crystal	case	method	remark	molecular adsorption energy (negative if bound) [eV]
amorphous HfO$_{2}$ with 6.7×10¹⁴ OH/cm²	tetrakis(ethylmethylamido)hafnium adsorbed on a full inhibitor layer of acetylacetone (enol) (bound by Hacac + OH* → C5H7O2* + H2O; 3.3 per nm²), supercell area of 1.19 nm²	r2SCAN+rVV10	not checked against measurements; crowded by its periodic images; one patch of a glass that a learned potential made	-0.76
a-Si$_{3}$N$_{4}$ surface bearing 4.3 NH$_{2}$ groups and 4.3 NH groups per nm²	RuO4 adsorbed on a full inhibitor layer of HCOOH (bound by HCOOH + NH2* → CHO2* + NH3; 4.3 per nm²), supercell area of 1.16 nm²	r2SCAN+rVV10	not checked against measurements; one patch of a glass that a learned potential made; the slab has a lower form	-0.53
amorphous SiO2 with 4.1 OH per nm²	(cyclopentadienyl)tris(dimethylamido)hafnium adsorbed on a full inhibitor layer of butylphosphonic acid (bound by BuPO3H2 + OH* → PC4H10O3* + H2O; 3.4 per nm²), 1.45 nm² cell	ωB97M-V//r2SCAN+rVV10	not checked against measurements; one patch of a glass that a learned potential made; the slab has a lower form	-0.94
amorphous Al$_{2}$O$_{3}$ with 7.2×10¹⁴ OH/cm²	MoO2Br2 adsorbed on a full inhibitor layer of (dimethylamino)trimethylsilane (bound by SiMe3(NMe2) + H* → SiC3H9* + C2H7N; 2.7 per nm²), less one molecule per cell,, supercell area of 1.11 nm²	HSE06-D3(BJ)//r2SCAN+rVV10	not checked against measurements; one patch of a glass that a learned potential made; the slab has a lower form	-1.61
clean (110) facet of Mo	bis(ethylbenzene)molybdenum adsorbed, supercell area of 1.12 nm²	RPBE//r2SCAN+rVV10	not checked against measurements; a structure isn't fully relaxed; crowded by its periodic images; the adsorbed molecule has a nearly broken bond	-0.07
clean (0001) facet of Ru	isopropoxodimethylaluminium adsorbed on a full inhibitor layer of acetic acid (bound by AcOH → C2H3O2* + ½ H2; 7.6 per nm²), supercell area of 1.57 nm²	rev-vdW-DF2//r2SCAN+rVV10	not checked against measurements; the inhibitors move aside, over an unknown barrier	-0.83
clean (111) facet of Cu	tetrakis(dimethylamido)hafnium adsorbed on a full inhibitor layer of CF3COOH (bound by CF3COOH → C2O2F3* + ½ H2; 6.1 per nm²), supercell area of 1.48 nm²	r2SCAN+rVV10	not checked against measurements; the adsorbed precursor is ionized, so this holds only at about one per cell	-1.01
amorphous Ta2O5 with 4.7 OH per nm²	MoCl5 adsorbed on a full inhibitor layer of butylphosphonic acid (bound by BuPO3H2 + OH* → PC4H10O3* + H2O; 4.7 per nm²), less one molecule per cell,, 1.27 nm² cell	optB88-vdW//r2SCAN+rVV10	not checked against measurements; includes a rearrangement of the surface; one patch of a glass that a learned potential made; the reference layer relaxed to a lower form; the slab has a lower form	-1.29
bare TiN(100)	tetrakis(dimethylamido)hafnium adsorbed on a full inhibitor layer of acetic acid (bound by AcOH → C2H3O2* + ½ H2; 5.6 per nm²), less one molecule per cell,, 1.78 nm² cell	rev-vdW-DF2//r2SCAN+rVV10	not checked against measurements; its electronic state is in doubt	-0.97
bare W(110)	H2 adsorbed on a full inhibitor layer of 3-hexyne (bound by hexyne → C6H9* + ½ H2; 3.4 per nm²), 1.48 nm² cell	rev-vdW-DF2//r2SCAN+rVV10	r2SCAN+rVV10 missed its lab check on layers' densities and losses	-0.32
Cu$_{2}$O(100) with 5.6 bridging OH/nm² (model of native copper oxide)	tricarbonyl(trimethylenemethane)ruthenium adsorbed on a full inhibitor layer of (dimethylamino)trimethylsilane (bound by SiMe3(NMe2) + H* → SiC3H9* + C2H7N; 2.8 per nm²), supercell area of 1.43 nm²	r2SCAN+rVV10	not checked against measurements	-0.33
hydroxylated monoclinic ZrO$_{2}$(-111) with 4.5 bridging OH nm⁻²	bis(ethylcyclopentadienyl)ruthenium adsorbed on a full inhibitor layer of ethanol (bound by EtOH + OH* → C2H5O* + H2O; 4.5 per nm²), supercell area of 1.33 nm²	HSE06-D3(BJ)//r2SCAN+rVV10	not checked against measurements	-0.81
bare C54-phase TiSi$_{2}$(001)	MoCl5 adsorbed on a full inhibitor layer of acetic acid (bound by AcOH → C2H3O2* + H*; 3.2 per nm²), less one molecule per cell,, supercell area of 1.57 nm²	r2SCAN+rVV10	not checked against measurements; the slab has a lower form	-4.09